Simulation summary

* MnFe2CoNi2 (110) (P4mm), 6.9 Å thick film: HSE06 hybrid DFT (remark: doubtful) electronic density of states near the Fermi level (within about 0.2 eV) 0.308 states/eV per atom
* ordered Cs0.5Na2.5Bi (11-20) (P3m1), 10.9 Å thick film: N12-SX VBM depth below vacuum 2.98 eV
* LiCaCoH6 (F-43m): DFT (PBEsol) calculated direct band gap 1.871 eV
* CuNb2Se6, substitutional antimony impurity at the selenium site (site 2 of 3) in a sheet, site fraction 1/18: DFT (PBEsol) substitution energy E_sub 1.42 eV
* K3NaP2O6F2 (P-3m1): r2SCAN meta-GGA calculated widest gap in the density of states around EF 5.434 eV, calculated gap between the highest occupied and lowest unoccupied levels 5.434 eV
* TaV2 Laves phase (Fd-3m), substitutional scandium impurity at the vanadium site, site fraction 1/16: WC electronic density of states near the Fermi level (within about 0.4 eV) 1.332 states/eV per atom
* TiSn2S2Se4 (P-3m1): r²SCAN+D3(BJ) unit-cell parameter a 3.689 Å, lattice constant c 18.23 Å
* NiHfP2 (P4/nmm), Au substituting for Ni, 1 in 8: r2SCAN meta-GGA substitution energy E_sub 2.46 eV
* InSnAu4Sb2Bi4 (Pm): optB88-vdW electronic density of states near the Fermi level (within about 0.4 eV) 0.382 states/eV per atom
* TiNb14Al (P4/mmm), neutral titanium antisite on the niobium site (site 2 of 5), supercell size: 32 atoms: MS1 electronic density of states near the Fermi level (within about 0.4 eV) 1.211 states/eV per atom
* Ag2Al (P4/nmm), Cu substituting for Ag (next to 12 Ag), 1 in 16: r2SCAN meta-GGA (remark: doubtful) electronic density of states near the Fermi level (within about 0.4 eV) 0.352 states/eV per atom
* Ta6RhSb (P-4m2): r2SCAN meta-GGA electronic density of states near the Fermi level (within about 0.4 eV) 0.695 states/eV per atom